{"formula": "monoclinic U₃CuN₆", "sg": "P2₁/m, #11", "xc": "r²SCAN", "remark": "the crystal is unstable", "energy released on reaction with ice [eV per molecule]": 1.56}
{"formula": "monoclinic ZnLi₂O₂", "sg": "P2/m, #10", "xc": "r2SCANh", "V/N [Å3/atom]": 9.4}
{"formula": "rhombohedral Al₃Co₅W₂", "sg": "R3̄m, #166", "xc": "r²SCAN", "V/N [Å3/atom]": 12.4}
{"formula": "Mn2Co2IrSb", "sg": "P-3m1", "xc": "r²SCAN", "total magnetic moment per atom [μB/atom]": 1.67}